First-principles data

Q: What does r2SCAN meta-GGA give for Sc6C2PSe3 (space group C2/m, monoclinic)?
A: The imaginary dielectric function ε2 (interband only) at 3 eV is 9.1 and the imaginary dielectric function ε2 (interband only) at 5 eV is 10.